1. monoclinic Ba₂SrIn₂As₄ (No. 12): r2SCAN+SOC (remark: The undoped crystal's own electrons and holes change the coefficient by 10 μV/K or more up to 10¹⁸ per cm³ at 600 K and up to 10¹⁹ at 900 K, and the second set's often at heavier doping and lower temperature too. Those values, of which some even have their sign reversed, hang on the gap, and on giving electrons and holes the same relaxation time. r2SCAN usually makes a gap too narrow. HSE06 gives these bands a gap of 0.73 eV) intrinsic carrier conc. (T = 300 K) 2.1e+15 cm⁻³, intrinsic carrier conc. (T = 600 K) 6.3e+17 cm⁻³, intrinsic carrier conc. (T = 900 K) 5.9e+18 cm⁻³
2. tetragonal Zn₅SeS₄ (No. 119), p-type conduction: HSE06+SOC thermopower at 300 K for a doping level of 1e+18 cm⁻³ 494 μV/K, thermopower at 300 K for a doping level of 1e+19 cm⁻³ 306 μV/K, thermopower at 300 K for a doping level of 1e+20 cm⁻³ 161 μV/K, thermopower at 300 K for a doping level of 1e+21 cm⁻³ 63 μV/K
3. trigonal ZnPtIrO₆ (No. 163), at a temperature of 300 K: r2SCAN meta-GGA κ_lat 6.4 W m⁻¹ K⁻¹, lattice thermal conductivity without isotope scattering 6.4 W m⁻¹ K⁻¹, κL at 100 nm grain size 4.5 W m⁻¹ K⁻¹, phonon thermal diffusivity 2.3 mm²/s, CV per unit volume 2.80 MJ/(m³ K), heat-capacity-weighted relative anharmonic linewidth (% of phonon frequency) 1.7
4. MgTiIrGa (F-43m): r2SCAN meta-GGA mean Mg on-site force constant 129 N/m, mean Ti on-site force constant 201 N/m, mean Ir on-site force constant 164 N/m, mean Ga on-site force constant 135 N/m